Calculations on a neutral O interstitial (O<sub>i</sub>) in germania (Pna2<sub>1</sub>, No. 33) (24-atom supercell, O-rich conditions) with r2SCAN+D3(BJ) yield a defect formation energy of 1.89 eV.

Calculations on Si on the Ge site (Si<sub>Ge</sub>) in Ti<sub>3</sub>Ge (I4/mmm, No. 139) (1-in-9 replacement) with HSE06 yield a density of states within about 0.4 eV of the Fermi level of 0.673 states/eV per atom.

With BEEF-vdW, we obtain for LaGaAl<sub>3</sub> (100) (I4mm, No. 107) (film 10.6 angstroms in thickness) (remark: doubtful: it includes the strain energy of another functional's geometry) a surface energy of 0.98 J/m².

With r2SCAN, we obtain for a neutral In interstitial (In<sub>i</sub>) in Ca<sub>5</sub>In<sub>2</sub> (C2/c, No. 15) (28-atom supercell, In-rich conditions) a defect formation energy of -0.50 eV.

With vdW-DF2, we obtain for the (10-10) surface of MgYNi2Ga2 (P-3m1) (14.4 Å film) (remark: doubtful: it includes the strain energy of another functional's geometry) a surface energy of 1.26 J/m².

With PBEsol, we obtain for La<sub>3</sub>Ta<sub>2</sub>N<sub>6</sub> (I4/mmm, No. 139) a density of states within about 0.4 eV of the Fermi level of 0.205 states/eV per atom.

Calculations on ordered Sn<sub>0.5</sub>Ge<sub>0.5</sub>Te (010) (Cm, No. 8) (film 4.3 angstroms in thickness) with PBEsol yield an ionization potential of 4.44 eV.

With r2SCAN, we obtain for omega-titanium (10-11) (film 20.5 angstroms in thickness) a work function of 4.01 eV. As measured, Ti (P63/mmc) has a work function of 4.33 eV (approximate).

With PBEsol+DMFT, we obtain for Mo<sub>4</sub>CoGaSe<sub>7</sub>S (R3m, No. 160) (remark: doubtful: the cells may differ in a second way, such as a distortion that only some of them made, so their differences needn't come from the stated change) a computed band gap of 0.40 eV.

With r2SCAN+SOC, we obtain for ordered RhAs<sub>0.5</sub>Sb<sub>0.5</sub> (001) (P2<sub>1</sub>/c, No. 14) (film 11.5 angstroms in thickness) a computed band gap of 0.00 eV.

With TM, we obtain for a 2D slab of ordered Hf<sub>0.6</sub>Zr<sub>0.4</sub>S<sub>1.8</sub>Te<sub>0.2</sub> (Cm, No. 8) (2-layer-thick film) (remark: doubtful) an electron affinity of 5.06 eV.

With HSE06, we obtain for a neutral vacant vanadium site (Va<sub>V</sub>) in Ta<sub>12</sub>V (R-3m, No. 166) (52-site supercell) a density of states within about 0.4 eV of the Fermi level of 0.654 states/eV per atom.

With LDA, we obtain for a (100) surface slab of Mn<sub>5</sub>Ge (thickness ≈ 7 Å, Fe substituted for the outermost Mn) (remark: doubtful) a density of states within about 0.2 eV of the Fermi level of 1.103 states/eV per atom, a spin polarisation near the Fermi level of 5.71 % and a largest spin moment on one atom of 3.337 μB.

Calculations on Y6Au5Sn (Cmmm) with PET-OMat-S (machine-learned potential) yield a bulk modulus of 77 GPa.

With r2SCAN, we obtain for As on the Si site (As<sub>Si</sub>) in Y<sub>2</sub>Pt<sub>4</sub>Ga<sub>3</sub>Si (P-4m2, No. 115) (1-in-4 replacement) a substitution energy of 0.59 eV.

Calculations on Sb on the S site (Sb<sub>S</sub>) (site 2 of 5) in ordered SnPtS<sub>2.5</sub>Se<sub>1.5</sub> (Pm, No. 6) (1-in-10 replacement) with HSE06+D3(BJ) yield a substitution energy of 1.85 eV.

Calculations on the (110) surface of Cs2SeCl6 (Fm-3m) (14.5 Å film) with LDA yield an electron affinity of 4.21 eV.

With EAM (force field), we obtain for TaPd<sub>2</sub>Cu (110) (P4/mmm, No. 123) (film 4.0 angstroms in thickness) a surface energy of 1.65 J/m².

Calculations on a neutral vacant Sb site (Va<sub>Sb</sub>) in In<sub>3</sub>As<sub>2</sub>Sb (P6<sub>3</sub>mc, No. 186) (36-site supercell) with PBEsol (remark: doubtful: the moment doesn't fit the electron count, so bands are partly filled on this k-mesh) yield a net spin moment of the cell of 0.712 μB and a largest spin moment on one atom of 0.062 μB.

Calculations on Rh<sub>2</sub>NiSn (110) (Fm-3m, No. 225) (film 8.6 angstroms in thickness) with HSE06 (remark: doubtful) yield a work function of 4.46 eV.

With r2SCAN, we obtain for Cu on the vanadium site (Cu<sub>V</sub>) in TiAl3-type VPt<sub>3</sub> (1-in-8 replacement) (remark: doubtful) a density of states within about 0.4 eV of the Fermi level of 0.900 states/eV per atom, a spin polarisation near the Fermi level of 23.54 %, a net spin moment of the cell of 6.321 μB and a largest spin moment on one atom of 1.412 μB.

With PET-OMat-S (machine-learned potential), we obtain for a neutral Sr antisite on the In site (Sr<sub>In</sub>) (site 1 of 5) in SrIrIn<sub>6</sub> (Pmma, No. 51) (32-atom host supercell, chemical potentials taken from the elemental phases) a defect formation energy of 0.58 eV.

With SevenNet-0+D3(BJ) (machine-learned potential), we obtain for Te substituting for Se (site 1 of 3) in SnGeSSe3 (P-1) (1 in 12) a substitution energy of 0.18 eV.

Calculations on a neutral vacant S site (Va<sub>S</sub>) (site 1 of 6) in MgCdZn<sub>4</sub>S<sub>6</sub> (P3m1, No. 156) (36-atom host supercell, chemical potentials taken from the elemental phases) with r2SCAN yield a defect formation energy of 4.12 eV.

Calculations on P on the Si site (P<sub>Si</sub>) (site 1 of 2) in NbMoSi<sub>2</sub>C<sub>4</sub> (P3m1, No. 156) (1-in-8 replacement) with PET-OMat-S (machine-learned potential) yield a substitution energy of 0.52 eV.

With PET-OMAD-S (machine-learned potential), we obtain for Ir<sub>2</sub>Si (111) (Fm-3m, No. 225) (film 12.9 angstroms in thickness) a surface energy of 2.43 J/m².

Calculations on TbB6 (Pm-3m) with HSE06 (remark: doubtful: the cells may be in different spin or electronic states, so their differences needn't come from the stated change) yield a net moment of 0.83 μB per atom.

With SCAN+rVV10, we obtain for Y<sub>2</sub>H<sub>2</sub>ClI<sub>3</sub> (P3m1, No. 156) a computed widest gap near the Fermi level of 3.408 eV and a computed gap between filled and empty levels of 3.408 eV.

With AM05, we obtain for V<sub>5</sub>W<sub>4</sub>Ru (110) (P4/mmm, No. 123) (film 8.6 angstroms in thickness) a work function of 4.36 eV.

Calculations on Fe on the Co site (Fe<sub>Co</sub>) in Co<sub>2</sub>NiAgAl<sub>4</sub> (C2/m, No. 12) (1-in-8 replacement) with SevenNet-l3i5 (machine-learned potential) (remark: doubtful: it relaxed to a cell whose proportions differ from the given one's by over 8%) yield a substitution energy of 0.40 eV.

With r2SCAN+D3(BJ), we obtain for a sheet of HfTe5 (Cm) (1 layer) a cleavage energy of 0.31 J/m².

With HSE06, we obtain for Au<sub>3</sub>SnSb<sub>2</sub> (100) (I4/mmm, No. 139) (film 8.0 angstroms in thickness) a computed band gap of 0.00 eV.